rhombohedral LaAlO3 [R-3c], vacancy of O next to interstitial H by HSE06 -> metastable transition level above valence band (+3/+2) 3.48 eV, metastable transition level below conduction band (+3/+2) 1.98 eV
beta-Ga2O3, germanium–vacancy complex (Ge_{Ga}–Vac_{O}) by HSE06 (remark: Ge_Ga–v_O(+3) is lower with its parts further apart) -> metastable transition level above valence band (+3/+2) 2.80 eV, metastable transition level below conduction band (+3/+2) 1.40 eV